{"formula": "gallium nitride", "case": "zinc–manganese defect pair (Zn_Ga–Mn_Ga), charge +1, spin 1, about Cs symmetry, nucleus: N with 1 Mn at 1.75 Å, 2 Ga at 2.02 Å and 1 Zn at 2.18 Å, 1.75 Å from the atom with the most spin", "xc": "DD-PBE0 on HSE06 geometries", "isotropic hyperfine parameter A_iso of ¹⁴N [MHz]": -2.36, "¹⁴N anisotropic hyperfine constant b (A∥ = a + 2b) [MHz]": -2.17, "¹⁴N nuclear quadrupole coupling constant [MHz]": 1.10, "Voronoi spin population of the atom [electrons]": -0.031}
{"formula": "aluminum nitride", "case": "vacancy–beryllium defect pair (V_N–Be_Al), charge +1, spin 1/2, about Cs symmetry, nucleus: N with 4 Al at 1.84 to 1.91 Å, 1.84 Å from the atom with the most spin, mean of 2 alike", "xc": "DD-PBE0 on HSE06 geometries", "isotropic hyperfine parameter A_iso of ¹⁴N [MHz]": 6.28, "¹⁴N anisotropic hyperfine constant b (A∥ = a + 2b) [MHz]": 1.57, "¹⁴N nuclear quadrupole coupling constant [MHz]": 0.34, "Voronoi spin population of the atom [electrons]": 0.031}
{"formula": "h-BN", "sg": "P63/mmc", "case": "Al on B's site next to B on N's site, at the measured lattice, charge -1, spin 1/2, about Cs symmetry, nucleus: N with 2 B at 1.41 Å and 1 Al at 1.77 Å, 3.13 Å from the atom with the most spin, mean of 2 alike", "xc": "r²SCAN on HSE06 geometries", "remark": "in a test radical the isotropic part was over 25% off the all-electron value", "isotropic hyperfine parameter A_iso of ¹⁴N [MHz]": 5.46, "¹⁴N anisotropic hyperfine constant b (A∥ = a + 2b) [MHz]": 1.02}
{"formula": "Si2N2O", "sg": "Cmc21", "case": "Al on Si's site next to O on N's site, charge +1, spin 1/2, about C1 symmetry, nucleus: N with 2 Si at 1.70 to 1.71 Å and 1 Al at 1.78 Å, 2.87 Å from the atom with the most spin", "xc": "DFT-HSE06", "isotropic hyperfine parameter A_iso of ¹⁴N [MHz]": 6.15, "¹⁴N anisotropic hyperfine constant b (A∥ = a + 2b) [MHz]": 3.09, "¹⁴N nuclear quadrupole coupling constant [MHz]": -1.41, "asymmetry of the EFG tensor": 0.59, "Voronoi spin population of the atom [electrons]": 0.057, "atomic s spin population ρs (PAW sphere) [electrons]": 0.003}